Simulation summary

Q: What does DFT (LDA) give for Li on the Cr site (LiCr) (12-fold site) in Cr₂₃C₆ in Fm3̄m (1/23 substitution)?
A: The substitution energy is -0.04 eV.

Task: estimate the DFT-HSE06 result for the ordered TlBr₀.₈I₀.₂(110) surface in I4/mmm (film 10.0 angstroms in thickness).
Answer: electron affinity χ 2.62 eV